Within DFT (r2SCAN), an O vacancy with added N near the interface of amorphous Al2O3 on amorphous InGa3Zn2O8 (0.4 Å into the amorphous Al2O3 from interface 2) (remark: one site in one model; a nearby site is lower; a lower state of another sort isn't counted; not checked against measurements) is found to have a binding energy (positive if bound) relative to a free N atom (charge 0 before and after) of 5.31 eV. the gas-phase dissociation CoCp(CO)(PH3) → Co(CO)(PH3) + Cp was studied in ωB97M-V//ωB97X-D3(BJ) (remark: not checked against measurements), where its bond dissociation energy at 0 K equals 3.23 eV. Within ωB97M-V//ωB97X-D3(BJ), the gas-phase dissociative electron attachment e⁻ + SiF3(SMe) → SiF2(SMe) + F⁻ (remark: not checked against measurements) is found to have a thermochemical threshold energy at 0 K of 3.54 eV. Within transition-state theory on r²SCAN+rVV10, the reaction O-H* + Ru(EtCp)2 → O-Ru(EtCp)* + EtCpH (Ru(EtCp)2 = bis(ethylcyclopentadienyl)ruthenium) at a full inhibitor layer of acetic acid (bound by AcOH + OH* → C2H3O2* + H2O; 3.4 per nm²), less one molecule per cell, on amorphous SiO2 with 4.1 OH per nm² (1.45 nm² cell, gas at 10 Pa) (remark: not checked against measurements; one patch of a glass that a learned potential made; the slab has a lower form; with estimated vibrations) is found to have a log10 of the net rate per site in s⁻¹, ignoring competing reactions (150 °C) of -19.8, a log10 of the net rate per site in s⁻¹, ignoring competing reactions (250 °C) of -16.4 and a log10 of the net rate per site in s⁻¹, ignoring competing reactions (350 °C) of -14.2.